Simulation summary

| Compound | Symmetry | Functional | Remark | Hole conductivity effective mass (directional harmonic mean) [m_e] |
|---|---|---|---|---|
| BaAlInO₄ | P6₃, No. 173 | r2SCAN+D3(BJ) | doubtful | 2.763 |
| BaO3 | Aea2 | vdW-DF3-opt2 | - | 2.338 |